Al₃Ru₂ (I4/mmm), Be replacing Al, lowest-energy inequivalent site, rich limits bounded by the elemental phases or spontaneous vacancy formation, competing compounds not considered by PBEsol on r²SCAN geometries (remark: not checked against measurements) → heat of solution of bulk beryllium at the Ru-rich limit -0.27 eV, heat of solution of bulk beryllium at the Al-rich limit 0.85 eV
W₂C (ditungsten carbide) (P3̄1m), Re interstitial by RPBE on r²SCAN geometries (remark: not checked against measurements) → dissolution energy of Re, referenced to bulk Re 6.13 eV
single Ni impurity atom in a borosilicate glass of composition four B to 15 Si, charge state -1, EF at midgap, averaged over the lowest-energy site of each cell by r²SCAN+rVV10 on r²SCAN geometries (remark: not checked against measurements; the glass is a bond-switching model) → E_sol (ref. bulk Ni) 4.49 eV, solution energy relative to an isolated Ni atom -0.36 eV
low-density amorphous form of SiO₂, one NO molecule, lowest-energy solute site in one amorphous cell, centred 3.28 Å from the nearest atom of the solute-free host, minimum solute–host separation r(N–O) = 3.12 Å by rev-vdW-DF2 on r²SCAN+rVV10 geometries (remark: not checked against measurements; the glass is a bond-switching model; the search can miss sites where the gas takes an electron or reacts) → gas insertion energy E_ins (w.r.t. the free gas, negative for binding) -0.25 eV